1. Cr2GeMnN (Pmm2): r2SCAN logarithmic volume derivative of the magnetic moment 1.00, bulk modulus 110 GPa
2. O14Ru3Sr6 (P3): r2SCAN logarithmic volume derivative of the magnetic moment 0.11, bulk modulus 52.0 GPa